First-principles data

## melt-quenched amorphous InGaZnO4 (quench rate 3 K/ps), O atom (bonded to 1 In, 1 Ga and 2 Zn at 1.85 to 2.42 Å), defect-free, quenched sample 3
LAK on r²SCAN geometries results
remark: such values missed their lab check; a learned potential made the glass; the sign means little, as η is near 1
¹⁷O NMR quadrupolar coupling parameter C_Q: -2.33 MHz